Al7W8MoO32 (Cm) | r²SCAN+U | maximum local moment m_max: 1.62 Bohr magnetons | saturation magnetization: 0.00 T
antiperovskite Ca3PbO (Pm-3m), (211) surface | r²SCAN+rVV10 | surface energy: 1.1 J/m^2
LiNiTe2O8 (P-1) | r²SCAN+U (remark: the magnetic order is undecided) | maximum local moment m_max: 1.06 Bohr magnetons | saturation magnetization: 0.09 T | ferromagnetic stabilization energy relative to the lowest competing magnetic order: 0.0 meV per magnetic atom
MgPd5Te (P4/mmm) | r²SCAN | volume per atom: 17 Å³ per atom
Sm2(SeO3)3 (samarium selenite) (P-1), (100) surface plane | r²SCAN (remark: 4f levels left out) | ionization potential (IP): 6.8 eV
wurtsalt ZnZrN2 | DD-r²SCANH with spin-orbit coupling | calculated band-gap energy: 3.3 eV
zinc silicate phase II | G0W0@r²SCAN | calculated Eg^G₀W₀: 5.68 eV; vs experimental value: Zn2SiO4 (willemite, R-3): band gap 5.4 eV
SmBi3O4Cl4 (Pmm2) | HSE06 | ΔEf: -1.7 eV atom⁻¹